{"compound": "WAl6O12", "space_group": "#148", "system": "pressurized to 4 GPa", "method": "TASK", "computed E_gap [eV]": 4.01}
{"compound": "Al2In4AsSb5", "space_group": "#156", "system": "under biaxial strain of -2% in the (0001) plane", "method": "HISS", "computed minimum direct band gap [eV]": 0.620, "strain energy Es [meV/atom]": 9.621, "average of the two in-plane principal stresses (tension taken as positive) [GPa]": -2.513}
{"compound": "PtGe2", "space_group": "Pnnm", "system": "on the lattice of PtSi2", "method": "r²SCAN", "mean nearest-neighbour (NN) spacing [Å]": 2.407, "average distance from the Ge site to its 6 nearest neighbors [Å]": 2.573}
{"compound": "Zn2Cd2MgO5", "space_group": "#160", "method": "r²SCAN", "computed minimum direct band gap [eV]": 0.693}